We ran r²SCAN ΔSCF on HSE06 geometries on an As atom (bonded to 1 As at 2.47 Å, 1 Ga at 2.51 Å and 2 In at 2.65 to 2.68 Å; bonded to the added As; 6.8 Å into the In0.5Ga0.5As from the interface) at As on Ga's site with added H (charge +1; 8.8 Å into the In0.5Ga0.5As from the interface) in a stack of Al<sub>2</sub>O<sub>3</sub>-covered, arsenic-terminated In<sub>0.5</sub>Ga<sub>0.5</sub>As(001) (remark: atoms' shifts narrowly missed their lab check; one small model of the interface; the alloy is an ordered stand-in) and found that its core-level As 3d binding-energy shift (relative to the same atom without the defect) is 0.61 eV.
We ran r²SCAN ΔSCF on HSE06 geometries on an As atom (bonded to 1 As at 2.48 Å, 2 Ga at 2.49 to 2.57 Å and 1 Al at 2.72 Å; 2.5 Å from the defect's centre; 0.9 Å into the GaAs from the interface) at an As dangling bond (backed by two Ga and one Al) (charge +1; 1.0 Å into the GaAs from the interface) in a stack of Al<sub>2</sub>O<sub>3</sub>-covered, arsenic-terminated GaAs(001) (remark: atoms' shifts narrowly missed their lab check; one small model of the interface) and found that its core-level As 3d binding-energy shift (relative to the same atom without the defect) is 1.27 eV.